compound	case	method	remark	result
bare TiN(100)	reaction [C2H5S]* + Ru(EtCp)2 → EtCp* + [C2H5S]Ru(EtCp) (Ru(EtCp)2 = bis(ethylcyclopentadienyl)ruthenium) at a full inhibitor layer of diethyl sulfide (bound by Et2S → C2H5S* + C2H5*; 2.2 per nm²), 1.78 nm² cell	rev-vdW-DF2//r²SCAN+rVV10	not checked against measurements	reaction energy from the separated reactants to the adsorbed products 0.85 eV
bare WC(0001), ending in W	reaction HfCp(NMe2)3 → Hf(C5H5)(NMe2)2* + NMe2* (HfCp(NMe2)3 = (cyclopentadienyl)tris(dimethylamido)hafnium), 0.88 nm² cell	rev-vdW-DF2//r²SCAN+rVV10	not checked against measurements	reaction energy from the separated reactants to the adsorbed products -2.45 eV
Si(100)-(2×1):NH₂,H (one pair per dimer, NH₂ confined to one side of the dimer row)	reaction Ru(tmm)(CO)3 → Ru(tmm)(CO)2* + CO (Ru(tmm)(CO)3 = tricarbonyl(trimethylenemethane)ruthenium) at a full inhibitor layer of butanethiol (bound by BuSH + NH2* → C4H9S* + NH3; 3.4 per nm²), less one molecule per cell,, surface cell area 1.18 nm²	rev-vdW-DF2//r²SCAN+rVV10	not checked against measurements	reaction energy from the separated reactants to the adsorbed products 1.13 eV
clean W(110)	reaction MoO2Cl2 → MoO2Cl2* (between the inhibitors) at a full inhibitor layer of ethanol (bound by EtOH → C2H5O* + ½ H2; 6.7 per nm²), less one molecule per cell,, surface cell area 1.48 nm²	r²SCAN+rVV10	not checked against measurements; other bonds change too; the inhibitors move aside, over an unknown barrier; the reference layer relaxed to a lower form	reaction energy from the separated reactants to the adsorbed products -4.69 eV
amorphous MoO₃ with 4.1 OH/nm² (model of the native oxide on Mo)	reaction O-H* + Hf(NMe2)4 → O-Hf(NMe2)3* + HNMe2 (Hf(NMe2)4 = tetrakis(dimethylamido)hafnium) at a full inhibitor layer of 3-hexyne (bound by hexyne + H* → C6H11*; 2.7 per nm²), less one molecule per cell,, surface cell area 1.46 nm²	rev-vdW-DF2//r²SCAN+rVV10	not checked against measurements; a surface atom is drawn up, over an unknown barrier; one patch of a glass that a learned potential made	reaction energy from the separated reactants to the adsorbed products -1.85 eV; overall reaction energy, separated reactants to separated products -1.21 eV
a-HfO₂ slab with 6.7 surface OH per nm²	reaction [C4H9S]* + ZnEt2 → Et* + [C4H9S]ZnEt (ZnEt2 = diethylzinc) at a full inhibitor layer of butanethiol (bound by BuSH + OH* → C4H9S* + H2O; 3.3 per nm²), surface cell area 1.19 nm²	r²SCAN+rVV10	not checked against measurements; one patch of a glass that a learned potential made	overall reaction energy, separated reactants to separated products 0.85 eV
hexagonal La₂O₃(0001) surface with a hydroxyl density of 10.0 OH/nm²	reaction [C4H9S]* + HfCl4 → Cl* + [C4H9S]HfCl3 at a full inhibitor layer of butanethiol (bound by BuSH + OH* → C4H9S* + H2O; 5.8 per nm²), less one molecule per cell,, surface cell area 1.20 nm²	ωB97M-V//r²SCAN+rVV10	not checked against measurements; other bonds change too; the slab has a lower form; the surface has many forms, and lower ones may exist	overall reaction energy, separated reactants to separated products 0.61 eV
pristine NiSi(010) in the Pnma setting, where b is the smallest lattice parameter	reaction [C4H9S]* + Ru(tmm)(CO)3 → [C4H9S]Ru(tmm)(CO)2* + CO (Ru(tmm)(CO)3 = tricarbonyl(trimethylenemethane)ruthenium) at a full inhibitor layer of butanethiol (bound by BuSH → C4H9S* + H*; 4.4 per nm²), surface cell area 1.13 nm²	r²SCAN+rVV10	not checked against measurements; the slab has a lower form	reaction energy from the separated reactants to the adsorbed products 1.35 eV; overall reaction energy, separated reactants to separated products 2.07 eV
bare Cu(110)	reaction [C4H9S]* + MoCl5 → Cl* + [C4H9S]MoCl4 at a full inhibitor layer of butanethiol (bound by BuSH → C4H9S* + ½ H2; 5.6 per nm²), less one molecule per cell,, 1.08 nm² cell	r²SCAN+rVV10	not checked against measurements	overall reaction energy, separated reactants to separated products -0.16 eV
a-SiO₂ slab with 4.1 surface OH per nm²	reaction O-H* + SiH2I2 → O-SiHI2* + H2 at a full inhibitor layer of (dimethylamino)trimethylsilane (bound by SiMe3(NMe2) + H* → SiC3H9* + C2H7N; 2.8 per nm²), less one molecule per cell,, surface cell area 1.45 nm²	HSE06-D3(BJ)//r²SCAN+rVV10	not checked against measurements; one patch of a glass that a learned potential made; the slab has a lower form	reaction energy from the separated reactants to the adsorbed products -0.82 eV; overall reaction energy, separated reactants to separated products -0.75 eV
H/Ge(100)-(2×1) at one H per dimer atom	reaction Ge-H* + SiHCl3 → Ge-SiHCl2* + HCl, surface cell area 1.28 nm²	optB88-vdW//r²SCAN+rVV10	not checked against measurements	reaction energy from the separated reactants to the adsorbed products 0.07 eV; overall reaction energy, separated reactants to separated products 0.31 eV; byproduct desorption energy, E_des 0.23 eV
(0001)-oriented β-Si₃N₄ surface exposing 6.0 Si-H sites/nm² and 6.0 NH sites/nm²	reaction Si-H* + HfCp(NMe2)3 → Si-NMe2* + HfH(C5H5)(NMe2)2 (HfCp(NMe2)3 = (cyclopentadienyl)tris(dimethylamido)hafnium), surface cell area 1.50 nm²	r²SCAN+rVV10	not checked against measurements	reaction energy from the separated reactants to the adsorbed products -0.64 eV; overall reaction energy, separated reactants to separated products 0.19 eV; byproduct desorption energy, E_des 0.83 eV